| Compound | Space group | System | Functional | Remark | Result |
|---|---|---|---|---|---|
| NH2/NH-terminated amorphous Si3N4 (4.3 NH2/nm², 4.3 NH/nm²) | - | HfCl4 adsorbed on a full inhibitor layer of acetylacetone (enol) (bound by Hacac + NH2* → C5H7O2* + NH3; 3.4 per nm²), cell footprint 1.16 nm², gas pressure set to 10 Pa | transition-state theory on rev-vdW-DF2//r²SCAN+rVV10 | not checked against measurements; one patch of a glass that a learned potential made; the slab has a lower form; with estimated vibrations | log10 of the equilibrium fractional coverage by the intact molecule, ignoring reactions (250 °C) -2.2 |
| GaN (gallium mononitride) | - | vacancy–F defect pair (V_Ga–F_i), charge +1, spin 3/2, about C3v symmetry, nucleus: N with 4 Ga at 1.94 to 1.96 Å, 2.95 Å from the atom with the most spin, mean of 6 alike | DFT-HSE06 | a state with opposed spins is lower; the ground state is unsure | principal ¹⁴N hyperfine value (smallest in size) 0.90 MHz; principal ¹⁴N hyperfine value (middle in size) 0.91 MHz; principal ¹⁴N hyperfine value (largest in size) 2.98 MHz; core-polarization part of the isotropic ¹⁴N hyperfine coupling -0.63 MHz |
| Mo (molybdenum) | - | r2SCAN lattice parameters and atomic positions | DFT-HSE06 | - | mean Fermi velocity 10.7 ×10⁵ m/s |
| non-crystalline In–Ga–Zn oxide with [In]:[Ga]:[Zn] = 5:1:3 | - | Zn atom (bonded to 4 O; 2.77 Å from the defect) at interstitial H (charge -1; as H on metal; nearest metals In at 2.0 Å, In at 2.1 Å, In at 2.3 Å, Zn at 2.8 Å and Ga at 3.4 Å) | DFT-r2SCAN | not checked against measurements; a learned potential made the glass; usually not the lowest form at this charge; without the cell's charged background, about 0.2 eV higher per unit of positive charge; with the core hole its sign may differ | initial-state Zn 1s binding-energy shift (relative to its element's mean in the defect-free film) -0.10 eV; initial-state Zn 1s binding-energy shift (relative to the same atom without the defect) 0.17 eV |
| dehydrated a-SiO2 surface carrying free OH groups (1.4 per nm²) alongside strained, exposed Si atoms | - | C atom (in C6H10; bonded to 2 H and 2 C; one of 2 alike) of reacted 3-hexyne (inserted into a surface Si-O bond), 0.69 nm⁻² coverage | HSE06 ΔSCF on r²SCAN+rVV10 geometries | its lab check passed, but had no case like this; one small patch, and a learned potential made the glass; the surface is metastable, as it has a lower form; other products may be lower | core-level C 1s binding energy (from the vacuum level of the adsorbate-free surface, calibrated to one measured line) 290.65 eV |
| Rh4Pb5 | Fmmm | r2SCAN structure, axes a < b < c | LAK | - | ballistic conductance per area (across the (001) plane) 0.347 ×10¹⁵ S/m²; ballistic conductance per area (across the (100) plane) 0.237 ×10¹⁵ S/m²; ballistic conductance per area (across the (010) plane) 0.220 ×10¹⁵ S/m²; ballistic conductance per area (across the (110) plane) 0.241 ×10¹⁵ S/m²; ballistic conductance per area (across the (101) plane) 0.244 ×10¹⁵ S/m²; ballistic conductance per area (across the (011) plane) 0.251 ×10¹⁵ S/m² |
| a-SiO2-coated a-InGaZnO4 (model structure 2) | - | model's 6 O atoms bonded to two In and one Si in the amorphous SiO2 in a stack | PBEsol on HSE06 geometries | atoms' shifts narrowly missed their lab check; one small model of the interface; includes this model's interface dipole | mean initial-state O 1s binding-energy shift (relative to the mean line inside the amorphous InGaZnO4) 0.04 eV; lowest initial-state O 1s binding-energy shift (relative to the mean line inside the amorphous InGaZnO4) -0.58 eV; highest initial-state O 1s binding-energy shift (relative to the mean line inside the amorphous InGaZnO4) 0.73 eV |
| gas-phase reaction TaCl4I⁻ → TaCl3I⁻ + Cl | - | - | ωB97M-V//ωB97X-D3(BJ) | not checked against measurements | dissociation energy at 0 K 4.25 eV |